Computed values

When the gallium tin tantalum sulfide GaSnTaS5 (P3m1) is calculated with r2SCAN+rVV10, the mass density is 5.33 g cm⁻³, the cohesion energy is 4.56 eV/atom and the electronic DOS g(E_F) is 0.147 per eV per atom.
We ran r2SCAN+rVV10 on Hf2O3Se (R-3m) and found that its mass density is 9.03 g cm⁻³, its ΔE vs. competing phases is 289 meV atom⁻¹ and its cohesion energy is 7.10 eV/atom.